| Formula | Case | Functional | Remark | Result |
|---|---|---|---|---|
| elementary step Rh(hfac)(CO)<sub>2</sub>* → Rh(CF<sub>3</sub>C(O)CC(CF<sub>3</sub>)O)(CO)<sub>2</sub>* + H* on O-precovered Rh(111) (7.6 O/nm²) | 1.57 nm² cell, hfac: hexafluoroacetylacetonate | rev-vdW-DF2 | this method missed its lab check on clean surfaces' barriers; the layer has a lower arrangement that the search missed; the barrier may be too high, as the path starts above the reactants' lowest state; the surface itself rearranges; the layer rearranges into a higher form than its reference, and a lower one may exist; the search may have missed a lower arrangement of the layer | energy of the transition state relative to the gas-phase reactant 0.61 eV; energy of the transition state less that on the clean surface, both relative to the gas 2.62 eV |
| formation of CH<sub>3</sub>CHI* and H* from CH<sub>3</sub>CH<sub>2</sub>I* on the Mo(110) slab with Cp preadsorbed at a surface density of 2.3 nm⁻² | slab area 1.75 × 10⁻¹⁴ cm² per cell | r2SCAN+rVV10//rev-vdW-DF2 | the same calculation in rev-vdW-DF2 missed its lab check on clean surfaces' barriers; any barrier to entering the layer is left out; only an estimate, as no saddle converged; a reactant or product has no intact minimum; further bonds break past the saddle | energy of the transition state relative to the gas-phase reactant -1.21 eV |
| reaction Ir(MeCp)(cod)* → Ir(cod)* + (MeCp)* on Ir(211) precovered with 1.1 (MeCp) per nm² | 1.82 nm² cell, cod: 1,5-cyclooctadiene | RPBE//rev-vdW-DF2 | - | energy of the transition state relative to the gas-phase reactant 0.10 eV |
| surface reaction HCOOH* → HCOO* + H* over Ru(0001) at a chd coverage of 1.9 per nm² | 1.59 nm² cell, chd: 1,3-cyclohexadiene | r2SCAN+rVV10//rev-vdW-DF2 | the same calculation in rev-vdW-DF2 missed its lab check on clean surfaces' barriers; any barrier to entering the layer is left out | energy of the transition state relative to the gas-phase reactant -0.71 eV |
| the reaction SiH3CH3* → CH3* + SiH3* on Si-terminated tetragonal WSi2(112) precovered with 18.5 W per nm² | 1.24 nm² cell | r2SCAN+rVV10//rev-vdW-DF2 | the same calculation in rev-vdW-DF2 missed its lab check on clean surfaces' barriers; the layer is metastable; only an estimate, as no saddle converged; further bonds break past the saddle; the top lies below the separated reactants or products | energy of the transition state relative to the gas-phase reactant -3.19 eV |
| elementary step SiHCl<sub>3</sub>* → SiHCl<sub>2</sub>* + Cl* on the Si termination of Mo<sub>3</sub>Si(110) at 14.8 nm⁻² F precoverage | slab area 1.35 × 10⁻¹⁴ cm² per cell | r2SCAN+rVV10//rev-vdW-DF2 | the same calculation in rev-vdW-DF2 missed its lab check on clean surfaces' barriers; the layer has a lower arrangement that the search missed; the barrier may be too high, as the path starts above the reactants' lowest state; the surface itself rearranges; counts from the reactant's rearranged layer; the top may be too high, as its layer is in a higher form than the reactant's; may include a further rebuilding of the surface; a lower path may have been missed | energy of the transition state relative to the gas-phase reactant 3.00 eV |